r²SCAN predicts that the (22-43) surface of C40 NbSi2 (P6222) has a surface energy per unit area of 2.16 J/m2.
r2SCAN+rVV10 predicts that the (201) surface of InAs (P42/mnm) has a surface energy per unit area of 0.61 J/m2. As measured, InAs (F-43m) has a surface energy of 0.43 J/m² (single crystal, (110) face, indentation).
r2SCAN+rVV10 gives the (010) surface of Cd2ZnTe3 (Cc) a surface energy per unit area of 0.39 J/m2.
r²SCAN predicts that the (102) facet of Ca1 Si3 Sr4 (I4/mcm) has a surface energy per unit area of 0.73 J/m2.
r2SCAN+rVV10 predicts that the (103) facet of Ca2 O3 Sc1 (Immm) has a surface energy per unit area of 0.91 J/m2.
r²SCAN predicts that the (010) facet of ordered Ba0.5Sr0.5ZrO3 (Cmmm) has a surface energy per unit area of 1.41 J/m2.
r²SCAN gives the (20-1) facet of Ag3 In1 Zn1 (P2_1/m) a surface energy per unit area of 0.70 J/m2.
r2SCAN+rVV10 predicts that the (010) surface of NbTe3 (Cmcm) has a surface energy per unit area of 0.25 J/m2.